First-principles data

According to PBEsol+DMFT, Co6Al2BC in R-3m has a largest persistent d-electron local moment in the paramagnet of 0.277 μ_B, an instantaneous d-shell moment (maximum over sites) of 1.437 μ_B and a ratio of the quasiparticle effective mass to the band mass of 1.716. According to DFT-PBEsol, orthorhombic CuAg in #51 has a θ_D^el of 237.7 K. According to DFT-r2SCAN, monoclinic NbTiW₄CN₅ in #6 has a ΔE_f of -0.76 eV atom⁻¹. At the DFT-PBEsol level, Heusler TiFe₂Ga (-0.75% (001) biaxial strain) shows a magnetic moment per atom of 0.22 μB/atom.